KRh₃Pb₂ (space group P6/mmm) by r²SCAN => enthalpy of formation 0.05 eV atom⁻¹
Cr2TaWO8 (space group P2) by GGA-PBEsol => net magnetic moment μ 0.00 μB per atom
Zr2V4N3 (space group P-421m) by GGA-PBE => enthalpy of formation -1.09 eV atom⁻¹
CsInSn2Br6 (space group Pmn21) by HSE06 => theoretical bandgap 2.55 eV
AgSbP₂Se₆ (space group P3̄1c), start: r²SCAN by G0W0@r²SCAN => minimum direct G0W0 band gap (r2SCAN starting point) 1.91 eV, energy of the minimum direct gap above E_g in r²SCAN-based G₀W₀ 0.10 eV
CsPdF₃ (space group P6₃/mmc) by GGA-PBE => maximum local magnetic moment 1.32 μB, μ_0M_s 0.00 T, energy by which FM order is favored over the best competing order -1 meV per magnetic atom
MgBe2S4 (space group P21/c) by r²SCAN => enthalpy of formation -1.11 eV atom⁻¹
Pt₂Be (space group Cmcm) by r²SCAN => crystallographic density D_x 17.26 g/cc, cohesive energy of the solid 5.57 eV atom⁻¹, N(E_F) 0.384 per eV per atom
Ca(BrO3)2 (space group Fdd2) by r²SCAN => net magnetic moment μ 0.00 μB per atom
CaZnPb (space group P63mc) by r²SCAN => bulk modulus B_0 47 GPa
Nb₄Hg (space group R3̄m) by r²SCAN => enthalpy of formation 0.19 eV atom⁻¹
Ta4B3C (space group Cmcm) by GGA-PBE => net magnetic moment μ 0.00 μB per atom